Calculated properties

r2SCAN+U and HSE06 gives Zn3CoFe8O16 (space group P-4m2) a stiffness coefficient c11 of 297 GPa, a stiffness coefficient c12 of 106 GPa, a stiffness coefficient c13 of 150 GPa, a stiffness coefficient c33 of 255 GPa, a stiffness coefficient c44 of 94.5 GPa and a stiffness coefficient c66 of 51.5 GPa.

r2SCAN meta-GGA predicts that Al3O3(PO4) (space group R3m, no. 160) has a stiffness coefficient c11 of 310 GPa, a stiffness coefficient c12 of 119 GPa, a stiffness coefficient c13 of 123 GPa, a stiffness coefficient c33 of 347 GPa, a stiffness coefficient c44 of 93.3 GPa and a stiffness coefficient c14 of -10.1 GPa.

r2SCAN meta-GGA predicts that Zn2Ge2As3P (space group C2, no. 5) has a stiffness coefficient c46 of 0.4 GPa.

r2SCAN+rVV10 and r2SCAN gives SnP2Se6 (space group R3, no. 146) a stiffness coefficient c11 of 71.0 GPa, a stiffness coefficient c12 of 17.0 GPa, a stiffness coefficient c13 of 3.2 GPa, a stiffness coefficient c33 of 29.4 GPa, a stiffness coefficient c44 of 7.6 GPa and a stiffness coefficient c14 of -0.3 GPa.

r2SCAN meta-GGA predicts that Zn2Si2AsP3 (space group C2, no. 5) has a stiffness coefficient c44 of 71.1 GPa, a stiffness coefficient c55 of 50.3 GPa, a stiffness coefficient c66 of 73.6 GPa, a stiffness coefficient c15 of -17.7 GPa, a stiffness coefficient c25 of 2.3 GPa and a stiffness coefficient c35 of 16.3 GPa.

r2SCAN meta-GGA gives Ba4Ti3O10 (space group Fmm2, no. 42) a stiffness coefficient c44 of 62.5 GPa, a stiffness coefficient c55 of 24.8 GPa and a stiffness coefficient c66 of 63.5 GPa.

r2SCAN meta-GGA predicts that SrCaTi2Ge2O10 (space group P21) has a stiffness coefficient c46 of 30.5 GPa.

r2SCAN+U and HSE06 gives BiNiB3O7 (space group Aem2, no. 39) a stiffness coefficient c44 of 106 GPa, a stiffness coefficient c55 of 77.2 GPa and a stiffness coefficient c66 of 98.7 GPa.

r2SCAN meta-GGA gives Sr2VO3(PO4) (space group Cm, no. 8) a stiffness coefficient c44 of 39.2 GPa, a stiffness coefficient c55 of 46.0 GPa, a stiffness coefficient c66 of 21.8 GPa, a stiffness coefficient c15 of -15.5 GPa, a stiffness coefficient c25 of 25.7 GPa and a stiffness coefficient c35 of 5.0 GPa.

r2SCAN+rVV10 and r2SCAN predicts that TeF4 (tellurium tetrafluoride) (space group P212121, no. 19) has a stiffness coefficient c44 of 16.8 GPa, a stiffness coefficient c55 of 10.5 GPa and a stiffness coefficient c66 of 18.3 GPa.

r2SCAN+rVV10 and r2SCAN predicts that MoTeSe (space group R3m, no. 160) has a stiffness coefficient c11 of 155 GPa, a stiffness coefficient c12 of 38.5 GPa, a stiffness coefficient c13 of 15.3 GPa, a stiffness coefficient c33 of 43.0 GPa, a stiffness coefficient c44 of 14.7 GPa and a stiffness coefficient c14 of 3.5 GPa.

r2SCAN meta-GGA predicts that PbB4O7 (lead tetraborate) (space group Pmn21, no. 31) has a stiffness coefficient c11 of 301 GPa, a stiffness coefficient c12 of 81.5 GPa, a stiffness coefficient c13 of 68.9 GPa, a stiffness coefficient c22 of 342 GPa, a stiffness coefficient c23 of 62.5 GPa and a stiffness coefficient c33 of 366 GPa.

r2SCAN+rVV10 and r2SCAN predicts that HgCd2S3 (space group Cc, no. 9) has a stiffness coefficient c46 of -7.2 GPa.

r2SCAN meta-GGA predicts that Fe2Se3S (space group Pm, no. 6) has a stiffness coefficient c46 of -0.9 GPa.

r2SCAN+rVV10 and HSE06 predicts that MnGaAlSe4 (space group I-4, no. 82) has a stiffness coefficient c11 of 59.6 GPa, a stiffness coefficient c12 of 28.0 GPa, a stiffness coefficient c13 of 35.6 GPa, a stiffness coefficient c33 of 60.1 GPa, a stiffness coefficient c44 of 33.1 GPa and a stiffness coefficient c66 of 27.2 GPa.

r2SCAN+U and HSE06 predicts that Al2VO(BO3)2 (space group R32, no. 155) has a stiffness coefficient c11 of 230 GPa, a stiffness coefficient c12 of 75.9 GPa, a stiffness coefficient c13 of 64.8 GPa, a stiffness coefficient c33 of 203 GPa, a stiffness coefficient c44 of 22.9 GPa and a stiffness coefficient c14 of 9.9 GPa.